First-principles data

inverse Heusler Mn2FeAl (110) surface (F-43m), 6.0 Å slab by DFT (PBEsol) (remark: doubtful) → DOS within ~0.2 eV of E_F 1.026 states/eV per atom, spin polarization ratio near the Fermi energy -7.94 %, largest atomic spin magnetic moment 3.018 μB
TiNb7 (I4/mmm) by HSE06 hybrid DFT → DOS within ~0.2 eV of E_F 1.293 states/eV per atom
Ta3Mo4 (0001) surface (R-3m), 13.0 Å slab by HSE06 hybrid DFT → DOS within ~0.2 eV of E_F 0.574 states/eV per atom
Ag8Cu (R-3), (0001) surface, 6.9 Å film by DFT-LDA (remark: doubtful) → DOS within ~0.2 eV of E_F 0.266 states/eV per atom